Computed values

Task: estimate the RPBE at r²SCAN's lattice result for the oxygen-silicon pair (O_N–Si_B) in c-boron nitride (q = 0, point group Cs).
Answer: mean distance from O to 2 B neighbours (for the defect's O) 1.439 Å and bond length Si-O (at the defect) 1.690 Å